Task: estimate the PBE+U result for Na2V3O8 (P4bm).
Answer: maximum atom-resolved spin moment 1.020 μ_B

Task: estimate the r²SCAN result for NaVSeO₄ (P3̄m1).
Answer: maximum atom-resolved spin moment 2.530 μ_B

Task: estimate the GGA-PBE result for TiVO4 (Pmn21).
Answer: maximum atom-resolved spin moment 0.731 μ_B and energy relative to the P21/c phase -4.83 meV/atom

Task: estimate the GGA-PBE result for HfTi4MnNi6 (P-3m1).
Answer: maximum atom-resolved spin moment 2.480 μ_B

Q: What does PBEsol+U give for a sheet of MnBi2S4 (+1% biaxial strain in its plane)?
A: The maximum atom-resolved spin moment is 4.540 μ_B.

Task: estimate the GGA-PBE result for Mo₄InSe₈ (F4̄3m) (-1.5% axial strain in the [110] direction) (remark: doubtful: the cells may differ in a second way, such as a distortion that only some of them made, so their differences needn't come from the stated change).
Answer: maximum atom-resolved spin moment 0.169 μ_B

Q: What does GGA-PBEsol give for Ba₂TiRuO₆ (P4/mmm) (under biaxial strain of -0.5% in the (001) plane) (remark: doubtful)?
A: The maximum atom-resolved spin moment is 0.329 μ_B.

Task: estimate the RPBE result for Na₆MnTe₄ (P6₃mc) (spin-polarized, FM).
Answer: maximum atom-resolved spin moment 4.429 μ_B

Task: estimate the GGA-PBEsol result for La₂MnTi₃O₁₀ (I4̄m2).
Answer: maximum atom-resolved spin moment 4.365 μ_B

Q: What does PBE+U give for CaNiF5 (C2/c)?
A: The maximum atom-resolved spin moment is 2.330 μ_B.

Task: estimate the PBE+U result for CsMnAlF₆ (Imma).
Answer: maximum atom-resolved spin moment 4.680 μ_B

Task: estimate the PBE+U result for EuTiCo₁₁ (Imm2).
Answer: maximum atom-resolved spin moment 6.720 μ_B